Calculated properties

- CCH2CHC/Ru(0001): rev-vdW-DF2 shortest bond from adsorbate C to surface Ru 1.99 Å, longest C-C bond length within the adsorbate 1.53 Å, longest C-H bond length within the adsorbate 1.10 Å
- CF4 adsorbed on W(110): rev-vdW-DF2 (remark: this method missed its lab check on binding energies) harmonic free energy of adsorption at 10 Pa (200 °C) 0.90 eV, harmonic free energy of adsorption at 10 Pa (300 °C) 1.10 eV, harmonic free energy of adsorption at 10 Pa (400 °C) 1.30 eV
- rhombohedral ZnInGaO4 (zinc indium gallium oxide) (space group R3m), Li_Ga defect, ordered cell, q = -2, no phonon-electron scattering, n_def = 1e20 cm⁻³, isotropic average: r²SCAN + T-matrix and Boltzmann transport (remark: this method missed its lab check on dopants that give free carriers; the real, disordered material conducts heat much less well) lattice thermal conductivity at 300 K (with only the defect's mass change) 23.9 W/(m K)
- clean Co(0001) surface, reaction C6H17N2Si* + H2 → SiMe2(NMe2)2 + H* at a full inhibitor layer of bis(dimethylamino)dimethylsilane (bound by SiMe2(NMe2)2 → SiC6H17N2* + ½ H2; 0.7 per nm²), 1.47 nm² slab cell, gas phase at 10 Pa: transition-state theory on optB88-vdW//r²SCAN+rVV10 (remark: r2SCAN+rVV10 missed its lab check on layers' densities and losses; a higher saddle may lie on the way; includes a rearrangement of the surface) Arrhenius activation energy of the reaction from the adsorbed state (250 °C) 0.38 eV, log10 of the rate constant of the reaction from the adsorbed state in s⁻¹ (250 °C) 11.7
- a shorted capacitor of wurtzite AlN (0001) between Pt(111) electrodes, 10 cation planes thick, fcc Pt strained to fit the film, abrupt single-domain model, at the interface that the polarization points toward: r²SCAN+rVV10 (remark: not checked against measurements; an electrode reconstructed) areal density of contacts from the film's Al to the electrode's Pt 24.0 per nm², shortest length of contacts from the film's Al to the electrode's Pt 2.49 Å, mean length of contacts from the film's Al to the electrode's Pt 2.74 Å
- otherwise H-passivated Si(001)-2×1 surface, reaction SiH2CH3* + H* → SiH2* + CH4(g) (elimination from an adsorbed fragment; the group's CH3 leaves with the other site's H) at neighbouring atoms of two dimers in one row (Ge-SiH2CH3 and Ge-H), surface cell area 2.36 nm²: rev-vdW-DF2//r²SCAN+rVV10 (remark: not checked against measurements) reaction energy (to the separated products, at the best site found) 0.70 eV
- tantalum-doped 2H-MoS2 (P63/mmc) at a doping level of 3.7×10²⁰ atoms/cm³ (2% Mo-site substitution), neutral dopants periodically arranged in the layered bulk, cell fixed to the undoped r2SCAN+rVV10 one, spin-orbit interaction omitted: LAK on r²SCAN+rVV10 geometries (remark: the same calculation in HSE06 missed its lab check) optical effective mass (undoped host with as many holes in rigid bands) 0.780 m_e, unscreened plasma energy (undoped host with as many holes in rigid bands) 0.808 eV
- cubic Al3Sc intermetallic (space group Pm-3m), S trapped at a vacancy of Al, S with 8 Al and 4 Sc neighbors, incl. Al vacancy formation, μ_S from H2S with H2 as product, μ_Al from pure Al: r²SCAN+rVV10 on rescaled r²SCAN geometries (remark: not checked against measurements) solution energy (without zero-point energy) 0.69 eV, solution energy (with zero-point energy from r2SCAN) 0.59 eV
- gaseous Ni(EtCp)(OH), name: (ethylcyclopentadienyl)(hydroxo)nickel: binary-encounter-Bethe (BEB) theory on Hartree-Fock orbitals with an ωB97M-V threshold (remark: not checked against measurements; its ionization threshold is unsure; Hartree-Fock's electronic state may differ from DFT's) total electron-impact ionization cross section at 10 eV 0.397 Å², total electron-impact ionization cross section at 12 eV 1.06 Å², total electron-impact ionization cross section at 15 eV 2.53 Å², total electron-impact ionization cross section at 20 eV 6.22 Å², total electron-impact ionization cross section at 30 eV 12.1 Å², total electron-impact ionization cross section at 50 eV 17.5 Å²
- diamond cubic Si (space group Fd-3m), nearest-neighbor Al_Si–Ni_i pair, charge 0, spin 1/2, about Cs symmetry, nucleus: Si with 1 Ni at 2.32 Å and 4 Si at 2.35 to 2.45 Å, 2.32 Å from the atom with the most spin: r²SCAN on HSE06 geometries (remark: the isotropic part lacks core polarization) isotropic ²⁹Si hyperfine coupling a -15.4 MHz, axial ²⁹Si hyperfine coupling b (A∥ = a + 2b) -9.01 MHz
- cubic AlSb (aluminum antimonide) (space group F-43m), Ga_Al defect, neutral charge state: r2SCAN on-site force constant of Ga (in any direction) 7.7 eV/Å²
- reaction Ti(CH3CH(CH3)OH)(CH3CH(CH3)O)3N* → Ti(CH3CH(CH3)O)3N* + CH3CH(CH3)OH* on N/Ti-terminated TiN(100): RPBE//rev-vdW-DF2 (remark: this method puts whole depositions too far uphill) reaction energy (each species adsorbed separately) -0.15 eV
- aqueous cleavage of the Si-Si bond of Si(SiH3)(NH2)(OH)-SiH3 (a cluster model of silicon with nitrogen) by OH⁻, associative pathway, 3 additional explicit waters, etchant concentration 1 mol/L: r²SCAN-D4/SMD//B3LYP-D4 (remark: this method missed its lab check) Gibbs energy of the product complex relative to the separated reactants (25 °C) -108.2 kJ/mol
- surface reaction Ta(NH2)F4(a) → Ta(NH)F4(a) + H(a) on the N termination of ε-TaN(10-11): harmonic transition-state theory on optB88-vdW//rev-vdW-DF2 (remark: the same calculation in rev-vdW-DF2 missed its lab check on barriers) log10 of the forward rate constant in s⁻¹ (200 °C) -1.2, log10 of the forward rate constant in s⁻¹ (300 °C) 1.3, log10 of the forward rate constant in s⁻¹ (400 °C) 3.0, log10 of the backward rate constant in s⁻¹ (300 °C, per site at unit coverages) -7.4
- the 180° domain wall on (10-10) in wurtzite Zn0.833Mg0.167O, the zigzag inversion boundary IDB*, one random arrangement of 216 sites: r²SCAN+rVV10 (remark: not checked against measurements) wall energy 178 mJ/m², mean barrier for the wall to move one step, held flat 232 mJ/m²
- Sc,Nb-codoped polar orthorhombic ZrO2 (Pca2₁) with 6.25% Sc and 6.25% Nb on the cation sites, stress-free, one Zr28Sc2Nb2O64 SQS, monodomain, 1 = long axis, 3 = polarization direction with fluorite as the nonpolar reference: r²SCAN+rVV10 clamped-ion piezoelectric constant e33 0.66 C/m², internal-strain part of the piezoelectric constant e33 -2.33 C/m², clamped-ion elastic constant C33 424 GPa
- model native oxide of W: a-WO3, 4.1 OH nm⁻², reaction O-H* + Hf(NMe2)4 → O-Hf(NMe2)3* + HNMe2 (Hf(NMe2)4 = tetrakis(dimethylamido)hafnium) at a full inhibitor layer of trimethoxy(propyl)silane (bound by Si(nPr)(OMe)3 + H* → SiC5H13O2* + CH4O; 2.0 per nm²), 1.46 nm² slab cell, gas phase at 10 Pa: transition-state theory on HSE06-D3(BJ)//r²SCAN+rVV10 (remark: not checked against measurements; from a constrained structure, not a true saddle; its electronic state is in doubt; one patch of a glass that a learned potential made; with estimated vibrations) log10 of the net rate per site in s⁻¹, ignoring competing reactions (150 °C) -11.0, log10 of the net rate per site in s⁻¹, ignoring competing reactions (250 °C) -9.9, log10 of the net rate per site in s⁻¹, ignoring competing reactions (350 °C) -9.2
- Ruddlesden-Popper Sr3Ti2O7 with 1 Zr for Ti in 2 formula units, stress-free, space group C2, the ideal Ruddlesden-Popper cell's axes a ≤ b: PBEsol on r²SCAN+rVV10 geometries (remark: not checked against measurements) mean Born effective charge of Ti along a 6.82 e, mean Born effective charge of Ti along b 6.82 e, mean Born effective charge of Ti along c 5.71 e, mean Born effective charge of O along a -2.96 e, mean Born effective charge of O along b -2.96 e, mean Born effective charge of O along c -2.78 e
- wurtzite GaN, Ti_i defect, total magnetization (μB): 0 for q = +4, 1 for q = +3: HISS + one-dimensional multiphonon theory with HSE06 coupling (remark: an unsure charge correction; the repulsion is overstated; such values missed their lab check badly, and real capture can be far faster) direct multiphonon capture cross-section at 300 K (hole capture at charge +3) 3e-22 cm²
- He + Y system (two neutral atoms in free space), ΔE = E_pair − ΣE_atom, lowest electronic state identified: scalar-relativistic CCSD(T) (remark: not checked against measurements) interaction energy (0.07 Å apart) 9328.1 eV, interaction energy (0.1 Å apart) 5462.6 eV, interaction energy (0.125 Å apart) 3793.3 eV, interaction energy (0.15 Å apart) 2751.2 eV, interaction energy (0.2 Å apart) 1591.6 eV, interaction energy (0.25 Å apart) 1020.5 eV
- gas-phase dissociative electron attachment e⁻ + SH(NMe2) → SH⁻ + NMe2: PBE0-D3(BJ)//ωB97X-D3(BJ) (remark: not checked against measurements) thermochemical threshold energy at 0 K 0.24 eV
- LiIrB (space group Fddd), r2SCAN structure, axes a < b < c: r2SCAN mean Fermi velocity 5.24 ×10⁵ m/s
- Σ5 (210)[001] symmetric tilt grain boundary in rock-salt MgO: HSE06 (remark: not checked against measurements) grain boundary energy 1.451 J/m²
- V + Xe system (two neutral atoms in free space), different orbitals for different spins, lowest state found: scalar-relativistic CCSD(T) (remark: unlike r2SCAN's) net number of unpaired spins (2 Å apart) 3, net number of unpaired spins (2.2 Å apart) 3, net number of unpaired spins (3 Å apart) 3